Within r2SCAN+rVV10, Ba₄AsPI₂ (P2/m, monoclinic) is found to have a conduction-band effective mass of 0.46 m0. C22H32Na2O16 (P-1) was studied in r2SCAN+rVV10, where its conduction-band effective mass equals 7.40 m0. K₂MgCdAs₂ (P4̄m2, tetragonal) was studied in r2SCAN+rVV10, where its conduction-band effective mass equals 0.14 m0. Within DFT-r2SCAN, CsMgCoH₆ (P312, trigonal) is found to have a conduction-band effective mass of 1.20 m0. Within DFT-r2SCAN, NaLiTi₃O₇ (Fmmm, orthorhombic) is found to have a conduction-band effective mass of 1.90 m0. Within r2SCAN+rVV10, Ba₂P₂Se₆ (barium hexaselenohypodiphosphate) (R3̄, rhombohedral) is found to have a conduction-band effective mass of 0.37 m0. Within r2SCAN+rVV10, Ga₂Te₂Se (Imm2, orthorhombic) is found to have a conduction-band effective mass of 0.33 m0. Ra₂BiNbO₆ (R3̄, rhombohedral) was studied in DFT-r2SCAN, where its conduction-band effective mass equals 1.20 m0. Rb₃BaMg₂F₉ (P3̄m1, trigonal) was studied in DFT-r2SCAN, where its conduction-band effective mass equals 0.61 m0. Rb₂(O₂)F₂ (P2₁/c, monoclinic) was studied in DFT-r2SCAN, where its conduction-band effective mass equals 18.00 m0. Nd(OH)Se (P2₁/m, monoclinic) was studied in DFT-r2SCAN, where its conduction-band effective mass equals 1.10 m0. Within r2SCAN+U, K2CoO3 (Cmcm) is found to have a conduction-band effective mass of 2.70 m0.